Computed values

Na2Ni(SO4)2·4H2O [P21/c], (011) surface, ending in half a plane of O over half a plane of O, half a plane of O and Na; r2SCAN+U; filled surface-state level above E_v 0.97 eV; energy separation of unfilled surface states below the conduction-band bottom 0.13 eV; average surface stress (f_xx + f_yy)/2 (positive in tension) 0.0 N/m
CMnN2 [#166], (10-14) surface plane, terminated by N over MnC; r²SCAN; filled surface-state level above E_v 0.10 eV; average surface stress (f_xx + f_yy)/2 (positive in tension) -0.6 N/m